InGaZnO₄ (amorphous, low density, 4.75 g/cm³), O atom (bonded to 1 In and 2 Ga; 2.76 Å from the defect) at an O vacancy holding one H (charge -1; as H on metal; the missing O was bonded to 2 In and 1 Ga; nearest metals Ga at 1.6 Å, In at 2.3 Å, Ga at 3.3 Å, In at 3.6 Å and In at 3.7 Å) by DFT-r2SCAN (remark: such values missed their lab check; a learned potential made the glass; metals trap two of the electrons, and in HSE06 such forms are almost never as stable as charge +1) → C_Q (e²qQ/h) of ¹⁷O 5.37 MHz, EFG asymmetry parameter η 0.37